Simulation summary

compound	space group	system	functional	remark	result
interstitial F in amorphous InGaZnO4 of low density (4.75 g/cm³)	-	at a site where it rests at charge -1 as a fluoride ion, with F bonded to Ga at 2.05 Å, In at 2.24 Å, In at 2.31 Å, Fermi level at the conduction band minimum, against ½F2	DD-PBE0	a learned potential made the glass; not checked against measurements; one site in one model	formation energy (charge -1) -4.01 eV
an isolated pair of neutral In and La atoms	-	lowest electronic state found, relative to the separate atoms	scalar-relativistic Hartree-Fock	not checked against measurements	interaction energy (0.8 Å apart) 761.4 eV; interaction energy (0.9 Å apart) 480.5 eV; interaction energy (1 Å apart) 307.2 eV; interaction energy (1.1 Å apart) 200.6 eV; interaction energy (1.2 Å apart) 135.3 eV; interaction energy (1.3 Å apart) 93.79 eV
gaseous SiH(NHtBu)2	-	name: bis(tert-butylamido)hydridosilicon	ωB97M-V//ωB97X-D3(BJ)	-	change in the cation's energy on relaxing from the neutral's geometry -1.51 eV; change in the anion's energy on relaxing from the neutral's geometry -0.77 eV
indium zinc oxide (amorphous, 1 In per 3 Zn)	-	Zn atom (with a share of the trapped electrons; neighbours O at 2.00, 2.03 and 2.10 Å; nearest metal Zn at 2.52 Å; 2.41 Å from the defect) at interstitial H (charge -1; as a hydroxyl; nearest metals Zn at 2.2 Å, Zn at 2.4 Å, Zn at 2.4 Å, Zn at 2.4 Å and Zn at 2.4 Å)	HSE06 ΔSCF on r2SCAN geometries	not checked against measurements; a learned potential made the glass; it may ionize in a larger cell; metals trap two of the electrons, and in HSE06 such forms are almost never as stable as charge +1; without the cell's charged background, about 0.2 eV higher per unit of positive charge	core-level Zn 2p binding-energy shift (relative to its element's mean in the defect-free film) -0.28 eV
Al on Hf's site in a stack of monoclinic HfO2(010) between Mo(110) electrodes with 5.6 more O per nm²	-	10.6 Å from the electrode's outer plane at interface 2, in the monoclinic HfO2, at a site bonded to 7 O, 9.4×10¹³ per cm²	DFT (r2SCAN)	one site in one model; not checked against measurements	formation energy at the electrode's Fermi level (against fcc Al and hcp Hf) 2.35 eV
gaseous GaCl2(NEtMe)	-	name: dichloro(ethylmethylamido)gallium	ωB97M-V without VV10//ωB97X-D3(BJ)	-	dipole moment 2.72 D
the gas-phase reaction Se(NHMe)2 → Se(NHMe) + NHMe	-	-	CCSD(T)//PBE0-D3(BJ)	not checked against measurements	bond dissociation enthalpy at 298 K 213.0 kJ/mol
gas-phase reaction Si(NHEt)(OMe)3 → Si(OMe)3 + NHEt	-	-	CCSD(T)//PBE0-D3(BJ)	not checked against measurements	bond dissociation enthalpy at 298 K 458.2 kJ/mol
Ta	Im-3m	suspended (110)-oriented film, 1.17 nm in thickness,, d = 5 ML, current parallel to [1-1-1], T = 300 K	PBEsol + non-self-consistent spin-orbit coupling on rescaled r2SCAN geometries	not checked against measurements	ballistic conductance per width 19.9 G₀/nm; ballistic conductance per cross-sectional area 1.33 ×10¹⁵ S/m²; ratio to the bulk's ballistic conductance per area 0.732; ratio to the bulk's conductivity (at the same constant relaxation time) 0.557
a-HfO2 with a surface OH coverage of 6.7 per nm²	-	reaction Hf(NEtMe)4 → HfC12H32N4(H)* (in which the surface's O-H bond parts, with what it took from the surface in brackets; Hf(NEtMe)4 = tetrakis(ethylmethylamido)hafnium) at a full inhibitor layer of trimethoxy(propyl)silane (bound by Si(nPr)(OMe)3 + H* → SiC5H13O2* + CH4O; 2.5 per nm²), less one molecule per cell,, in-plane cell area 1.19 nm², pressure of the gas 10 Pa	transition-state theory on rev-vdW-DF2//r2SCAN+rVV10	not checked against measurements; crowded by its periodic images; one patch of a glass that a learned potential made; with estimated vibrations	log10 of the rate constant of the reaction from the adsorbed state in s⁻¹ (250 °C) 6.1
N4Si3	P63/m	β-Si3N4 structure, uniaxial tensile stress along [2-1-10]	DFT (r2SCAN)	not checked against measurements	engineering tensile strain at the peak stress 21.6 %
Y-substituted m-phase Hf0.5Zr0.5O2 (P21/c) with an Y cation fraction of 12.5% and a compensating O-vacancy fraction of 3.12%	-	εxx = εyy = -2% referred to the polar phase's (001) plane, this phase's own lowest-energy orientation, one SQS realization, Hf14Zr14Y4O62	r2SCAN+rVV10	-	mean Bader charge of Y 2.23 e; mean Bader charge of Hf 2.70 e; mean Bader charge of Zr 2.67 e; mean Bader charge of O -1.36 e
ion-pair production in the gas phase (e + NbO2Br → NbO2⁺ + Br⁻ + e)	-	-	r2SCAN-D4//ωB97X-D3(BJ)	not checked against measurements	thermochemical threshold energy at 0 K 8.68 eV
the gas-phase reaction [ZnCl(NEt2)]2 → 2 ZnCl(NEt2)	-	-	ωB97M-V//PBE0-D3(BJ)	not checked against measurements; unsure, as CCSD(T) disagrees	dissociation enthalpy at 298 K 167.0 kJ/mol; Gibbs energy of reaction at 298 K and 1 bar 108 kJ/mol; Gibbs energy of reaction at 500 K and 1 bar 67 kJ/mol; Gibbs energy of reaction at 700 K and 1 bar 26 kJ/mol
F on O's site in amorphous In-Ga-Zn oxide (In:Ga:Zn = 3:1:1)	-	at an O site originally bonded to In at 2.12 Å, In at 2.24 Å, In at 2.34 Å, In at 2.37 Å, Fermi level at the conduction band minimum, against ½F2 and ½O2	DD-PBE0	a learned potential made the glass; not checked against measurements; one site in one model; a lower form of another sort isn't counted	formation energy (charge +1) -1.01 eV
CH2C(C)CHO* → CH2C(C)CO* + H* on Ru(10-15)	-	-	r2SCAN+rVV10//rev-vdW-DF2	not checked against measurements	reaction energy (each species adsorbed separately) -0.28 eV